W26Os (Im-3m), no spin by r2SCAN -> ΔEf 0.0 eV/atom
Pb5Ti5O14 (P1, #1) by PBEsol -> ΔEf -2.3 eV/atom
Li3CoMn2O6 (C2, #5) by r2SCAN -> ΔEf -2.0 eV/atom
PtAgBi2 (P-3m1, #164) by r2SCAN+rVV10 -> ΔEf -0.1 eV/atom